CaZnGe (P-62m), (10-10) surface, 17.9 Å film by HISS → N(E) within ~0.2 eV of EF 0.122 states/eV per atom
M-type GdTaO4 (C2/c), Zr substituting for Gd, 1 in 4 by PBEsol → cell length a 6.889 Å, cell parameter along the b axis 10.88 Å, c 5.046 Å, average distance from the impurity site to the 8 nearest atoms 2.247 Å, per-atom volume change ΔV/V0 -2.957 %
AuAl (P4/nmm), neutral Al vacancy, 32-atom cell, Al-rich by HSE06 (remark: doubtful: it includes the strain energy of another functional's geometry) → formation energy 0.53 eV
Sc6Mn3Al2GaC3 (No. 12) by PBEsol → formation energy per atom -0.51 eV atom⁻¹
Ti2TaNb8 (No. 12), (001) facet, 12.3 Å thick film by HSE06 (remark: doubtful: it includes the strain energy of another functional's geometry) → specific surface energy 2.38 J/m2
CoSe (P-3m1), As substituting for Se, 1 in 18 by r2SCAN+rVV10 → cell length a 3.680 Å, c 6.140 Å, average distance from the impurity site to the 4 nearest atoms 2.260 Å, per-atom volume change ΔV/V0 -0.148 %
Hf2Mo3Cr (No. 166), neutral Mo vacancy defect (Vac(Mo)), 24-atom supercell by r2SCAN+rVV10 → N(E) within ~0.4 eV of EF 0.806 states/eV per atom
PdPt3Se8 (No. 148) by r2SCAN → N(E) within ~0.4 eV of EF 0.608 states/eV per atom, polycrystalline shear modulus in the Voigt-Reuss-Hill approximation 29.68 GPa, VRH-averaged elastic modulus E 81.79 GPa, max. Γ phonon freq. (computed cell) 201.9 cm-1, energy relative to the composition-weighted average of PdSe2 and PtSe2 in their Pbca forms 7.124 meV atom⁻¹, ν_VRH 0.378
Bi2Sb2S3Se3 (Pmc21), sheet, 1 layer by r2SCAN+D3(BJ)+SOC (remark: doubtful: this method may have relaxed the cell to another structure than the given one) → ionisation energy 5.56 eV
YO2 (C2/m), (010) surface, 7.4 Å film by r2SCAN → ionisation energy 4.35 eV
TiV2WN2 (No. 44), (100) facet, 3.9 Å thick film by r2SCAN+SOC → N(E) within ~0.2 eV of EF 0.549 states/eV per atom
BaAuGa (No. 198), neutral Ba vacancy defect (Vac(Ba)), 24-atom supercell by HSE06 → N(E) within ~0.4 eV of EF 0.416 states/eV per atom
VW2CN2 (No. 187), neutral vanadium vacancy defect (Va(V)), 24-atom supercell by PBEsol → N(E) within ~0.4 eV of EF 0.339 states/eV per atom
TiRuFeAl (No. 216), (110) facet, 8.4 Å thick film by r2SCAN (remark: doubtful) → magnetization M 0.42 μB per atom
Mg3ZnCd2Se3Te3 (No. 8) by MS-B86bl → volume 30.3 Å³ per atom
ZrNiBi (No. 216), Fe-for-Ni substitution (Fe(Ni)), site fraction 1/8 by r2SCAN → cell length a 6.233 Å, average distance from the impurity site to the 8 nearest atoms 2.667 Å, per-atom volume change ΔV/V0 -0.328 %
LaZnSi (P-6m2), Au substituting for Zn, 1 in 8 by r2SCAN → cell length a 4.226 Å, c 4.413 Å, average distance from the impurity site to the 3 nearest atoms 2.483 Å, per-atom volume change ΔV/V0 0.579 %
Ru4NiAl5 (C2/m) by HSE06 → N(E) within ~0.4 eV of EF 0.265 states/eV per atom
Sr3CoIrO6 (No. 167), Rh-for-Ir substitution (Rh(Ir)), site fraction 1/4 by r2SCAN → N(E) within ~0.4 eV of EF 0.383 states/eV per atom, near-EF spin polarization -82.95 %, net μ_spin per cell 16 Bohr magnetons, maximum local spin moment 2.778 Bohr magnetons
NbMo3Co4Si4 (No. 6) by r2SCAN → mass density 8.027 g/cm3, mean nearest-neighbour (NN) spacing 2.347 Å, cell length a 6.081 Å, cell parameter along the b axis 3.583 Å, c 6.920 Å, β angle of the conventional unit cell 90.37 deg
Sr2CaTaO6 (P21/c) by r2SCAN+SOC → N(E) within ~0.4 eV of EF 0.992 states/eV per atom
NbCoAl5 (P4/mmm) by r2SCAN → N(E) within ~0.4 eV of EF 0.444 states/eV per atom
LaPt2Ni3 (No. 191) by PBEsol → volume 15.8 Å³ per atom
double perovskite Ba2FeWO6 (No. 225), Cu-for-Fe substitution (Cu(Fe)), site fraction 1/4 by PBEsol → substitutional energy 1.15 eV